Simulation summary

[rMS-RPBEl] NbTa₃P₄ (space group Imm2, no. 44): density of states within about 0.4 eV of the Fermi energy = 0.221 states/eV per atom
[DFT-HSE06] LaIr (space group P63/mmc), (10-10) surface, 15.4 Å film (remark: doubtful: it includes the strain energy of another functional's geometry): surface energy σ = 0.98 J/m2
[DFT-PBEsol] GaInZn₂Sr (space group Imm2, no. 44): density of states within about 0.2 eV of the Fermi energy = 0.347 states/eV per atom, VRH shear modulus G = 32.94 GPa, Hill Young's modulus EH = 82.67 GPa, Poisson's ratio νH in the Hill approximation = 0.255, polycrystalline P-wave velocity = 3.990 km s⁻¹, shear sound speed (polycrystalline) = 2.289 km s⁻¹
[DFT-r2SCAN] Ni₂La₂GeSi (space group P-6m2, no. 187), neutral vacancy on the silicon sublattice, vs. pure elements, 24 atoms/cell: E_f = 2.60 eV
[PET-OMat-S (machine-learned potential)] WTa₅ (space group P4/mmm, no. 123): atomic volume = 17.9 Å³/atom
[MGGAC] Cd4HgSe5 (space group R3m), (11-20) surface, 6.5 Å film: ionization energy = 6.12 eV
[rev-vdW-DF2] Hf4C2AsTe (space group P-6m2), (11-20) surface, 8.6 Å film: density of states within about 0.2 eV of the Fermi energy = 0.451 states/eV per atom
[DFT-PBEsol] AlGdO₃ perovskite (100), 5.3 Å thick: max. atomic spin moment ms = 6.845 μB
[OFR2] CdCu₂Yb₅ (space group Fmmm, no. 69): density of states within about 0.4 eV of the Fermi energy = 0.575 states/eV per atom
[PBEsol+SOC] PtNi₃ (space group P6₃/mmc, no. 194): density of states within about 0.4 eV of the Fermi energy = 1.654 states/eV per atom, max. atomic spin moment ms = 0.661 μB, magnitude of the largest atomic orbital magnetic moment = 0.117 μB
[DFT (LDA)] PbZr₃O₈ (space group I-42m, no. 121): calculated largest energy gap near the Fermi level = 2.399 eV, calculated energy gap between occupied and unoccupied states = 2.399 eV
[DFT-r2SCAN] Sn₇Rh₃ (space group Im-3m, no. 229), neutral rhodium-on-tin antisite defect (7-fold site), supercell of 40 atoms: density of states within about 0.4 eV of the Fermi energy = 0.364 states/eV per atom
[DFT-PBEsol] Zn₅Pd₆Y (010) (space group Cmmm, no. 65), 12.3 Å thick: electron work function = 4.49 eV
[DFT-PBEsol] Ti6PdSb (space group Pm-3): atomic volume = 16.3 Å³/atom
[DFT-HSE06] In3Al2N3P2 (space group Cm), (010) surface, 5.4 Å film: ionization energy = 5.49 eV
[SevenNet-l3i5 (machine-learned potential)] Fe10GaSn5 (space group Immm) (remark: doubtful: it relaxed to a cell whose proportions differ from the given one's by over 8%): VRH shear modulus G = 31.07 GPa, Hill Young's modulus EH = 86.27 GPa, Γ-point frequency of the computational cell's topmost phonon branch = 252.1 1/cm, excess enthalpy over a mechanical mixture of Cmmm Fe₅Ga₃ and Cmmm Fe₅Sn₃ = 0.446 meV atom⁻¹, Poisson's ratio νH in the Hill approximation = 0.388, polycrystalline P-wave velocity = 4.437 km s⁻¹